First-principles data

With Boltzmann equation in the hybrid HSE06, with Mg's mass set to 112, we obtain for Mg2Ga2Te5 [C2, No. 5] (temperature: 300, grain: 50, mass of: Mg, mass: 112.0) a wave-like tunneling fraction of κ_L at 300 K from the HSE06 Boltzmann transport equation with one element's atomic mass altered of 1.83 %, a HSE06-BTE ratio of four-phonon to total scattering for heat-conducting modes at T = 300 K, with the mass of one atomic species altered of 9.9 %, a 50% heat accumulation mean free path Λ_50 at 300 K from the Boltzmann transport equation (HSE06, mass substitution on one element) of 94.6 nm, a κ_lat(300 K) along the a axis from the BTE with HSE06 force constants and mass substitution on one element of 3.60 W/(m K), a lattice thermal conductivity along the b axis at 300 K from the Boltzmann transport equation in HSE06 with the atomic mass of one element changed of 2.77 W/(m K) and a κ_ph parallel to c at 300 K from the Peierls–Boltzmann equation at the HSE06 level, with one element assigned a different mass of 2.66 W/(m K). Calculations on Ti2CuSb3 [P-4m2, No. 115] with PBEsol yield a magnetic moment of 0.00 μB/atom. With HSE06, on the structure from r2SCAN+U, of the electrons alone, at long wavelengths, we obtain for AlTi2O5 [Cmcm, No. 63] a refractive index anisotropy (Δn) of 8.242 and a refractive index n of 6.229. With phonons alone in r2SCAN, at 300 K, we obtain for Ti8C3N4 [C2/m, No. 12] (spin-orbit: if heavy) a phonon contribution to the electrical resistivity at 300 K at the r2SCAN level, with any spin-orbit coupling (SOC) correction included of 21.31 uOhm cm and an electron mean free path λ at 300 K (r2SCAN, with any SOC correction) of 8.5 nm. With r2SCAN, we obtain for LiLa2TaO6 [P21/c, No. 14] a bulk elastic modulus of 103 GPa. With r2SCAN, we obtain for ordered Sn0.5Ge0.5O2 [I-4, No. 82] a computed smallest direct band-gap energy E_g,dir of 3.69 eV. With r2SCAN, we obtain for Mg3CuGa3 [C2/m, No. 12] an rms electron velocity at the Fermi level of 8.43 10⁵ m/s, a plasma frequency along the a axis of 4.76 eV, a plasma frequency along the b axis of 6.49 eV and a c-axis plasma frequency of 5.38 eV. Calculations on Mg2Ga2Se5 [P-3m1] with r2SCAN+rVV10 yield a largest principal value of the lattice thermal conductivity tensor at 300 K from r²SCAN with van der Waals interactions of 7.5 W/(m K). With r2SCANh, we obtain for Cu2CdO4 [I41/a, No. 88] an ε(0) of 11.9. Calculations on CdAlSbS [R3m, No. 160] with r2SCAN yield a bulk elastic modulus of 55 GPa. Calculations on AsTeS2 [P1, No. 1] with r2SCAN+D4 yield a wavenumber of the lowest optical phonon at the Γ point of 35 1/cm, a highest zone-centre vibrational frequency including the LO shift of 381 1/cm and a total (electronic + ionic) dielectric constant normal to the layers of 6.19. Calculations on MoGeSi [I4mm] with r2SCAN yield an E_form of -0.26 eV/atom. Calculations on Sc2ZrCo9 [R-3m, No. 166] with r2SCAN+DMFT at 600 K with a fixed double counting yield a relative change in resistivity for a tenfold reduction in the assumed scattering rate of 58 %. Calculations on Ca2VO3 [P-3m1, No. 164] with r2SCAN+U, with HSE06's ε∞ yield a highest zone-centre vibrational frequency including the LO shift of 594 1/cm and a highest principal index of refraction of 2.03. Calculations on Pu6In2C [Fm-3m, No. 225] with r2SCAN yield an average volume per atom of 25.1 Å^3/atom. Calculations on Ag2CuCoO4 [P2/m, No. 10] (spin-restricted) with r2SCAN yield a computed E_gap of 0.00 eV. Calculations on Pb2Y2O7 [Fd-3m, No. 227] with HSE06 yield a computed smallest direct band-gap energy E_g,dir of 2.30 eV. With r2SCAN, we obtain for filled skutterudite SrFe4Sb12 (spin-restricted) a modulus of rigidity (G) of 52 GPa and a Young's modulus (Y) of 131 GPa. With r2SCAN, we obtain for inverse trirutile Mn2TeO6 [P21/c, No. 14] a bulk elastic modulus of 191 GPa. Calculations on ZnMnTeO6 [P-31c] with r2SCAN+U yield an average volume per atom of 10.7 Å^3/atom. Calculations on CuNb2O6 [Pbcn, No. 60] with Boltzmann equation in r2SCAN+U (remark: without scattering by spins) yield a κ_lat anisotropy ratio (max/min) at 300 K from BTE calculations using r2SCAN with a Hubbard U correction of 1.54, a lattice thermal conductivity along the least conductive direction at 300 K (BTE, r2SCAN+U) of 3.35 W/(m K), a directionally averaged κ_L at 300 K (BTE, r2SCAN+U) of 4.50 W/(m K) and an average lattice thermal conductivity at 300 K for a grain size of 20 nm (r2SCAN+U) of 2.6 W/(m K). With r2SCAN, we obtain for Ti4WIr3 [I4/mmm, No. 139] a volumetric mass density of 13.18 g/cm3, an E_compound − E_competing phases of -7 meV/atom, an energy of cohesion of 6.81 eV/atom and a DOS at E_F of 0.49 per eV per atom. Calculations on BaPd2SbAs [I4/mmm] with r2SCAN yield a modulus of rigidity (G) of 37 GPa and a Young's modulus (Y) of 97 GPa. Calculations on ZnGaON [Pmc21] with G0W0 with spin-orbit coupling yield a computed E_gap of 2.11 eV.